Computed values

Compound & Symmetry & System & Functional & Remark & Result & observed \\
\hline
monoclinic titanium tungsten oxide TiWO$_{5}$ & Pm & -1.2% uniaxial deformation along [001] & DFT (PBEsol) & - & lattice parameter a 6.143 Å; unit-cell edge length b 3.709 Å; c-axis lattice parameter 7.247 Å; calculated density 6.277 g/cm^3; mean nearest-neighbour (NN) spacing 1.862 Å; minimum first-shell coordination distance d$_{min}$ of W 1.777 Å & - \\
cubic gallium yttrium nitride Ga$_{3}$YN$_{4}$ & P$\bar{4}$3m & - & PET-MAD-S 1.6 (machine-learned potential) & - & cell volume per atom 13 A^3/atom & - \\
MnSe2 & Pa-3 & +3% biaxial strain in the (001) plane & DFT (LDA) & not the ground state & magnetic moment 0.4 μ_B/atom & MnSe2 (P-3m1): saturation moment per atom 1.3 μB (monolayer, film, approximate, MBE-grown on GaSe-seeded GaAs) \\
monoclinic ordered Hf$_{0.25}$Zr$_{0.25}$Ti$_{0.5}$O$_{2}$ & P2 & - & hybrid DFT (HSE06) & - & computed lowest direct band-gap energy E$_{dir}$ 4.420 eV & - \\
cubic Ge$_{5}$As$_{3}$ & Pm$\bar{3}$m & - & PET-OMAD-S (machine-learned potential) & - & lowest zone-center optical phonon frequency (negative if imaginary) 13.18 1/cm & - \\
TaMoB4 & Pmmm & - & MACE-MPA-0 (machine-learned potential) & - & isotropic shear modulus μ (Hill approximation) 189.9 GPa; E$_{Hill}$ 461.9 GPa & - \\
tetragonal ordered Sc$_{0.25}$Ga$_{0.25}$Al$_{0.5}$N & P$\bar{4}$2m & - & DFT (PBEsol) & without LO-TO splitting & ω$_{max}$(Γ) 699 1/cm & - \\
rhombohedral SnZnAsSb & R3m & uniaxially strained by +2% along [1$\bar{1}$00], zero transverse strain & DFT (PBE) & doubtful & electronic density of states near the Fermi level (within about 0.2 eV) 0.045 states/eV per atom & - \\
monoclinic ordered ScTa$_{0.5}$Nb$_{0.5}$O$_{4}$ & C2 & - & LAK & doubtful & harmonic mean of the directional hole effective masses 2.430 m_e & - \\
monoclinic strontium magnesium nitride Sr$_{3}$Mg$_{3}$N$_{4}$ & P2/m & - & DFT (PBE) & - & calculated density 3.488 g/cm^3; mean nearest-neighbour (NN) spacing 2.205 Å; lattice parameter a 5.841 Å; unit-cell edge length b 3.915 Å; c-axis lattice parameter 8.252 Å; β (conventional cell) 98.63 ° & - \\
MgSnO3 & R32 & - & MACE-MPA-0+D3(BJ) (machine-learned potential) & - & formation energy -2.3 eV per atom & - \\
tetragonal ordered Hf$_{0.25}$Zr$_{0.75}$O$_{2}$ & I$\bar{4}$2m & biaxial ε$_{∥}$ = -0.75%, (110) plane & DFT (PBEsol) & - & strain component in the direction normal to (110) 0.602 % & - \\